Computed values

* barium magnesium copper phosphide Ba3Mg2Cu2P4 (P-3m1, No. 164): TASK effective mass of electrons 0.72 mₑ
* scandium palladium phosphide ScPdP (F-43m, No. 216): LDA (VWN) direction-averaged hole mass mh (harmonic mean) 0.239 mₑ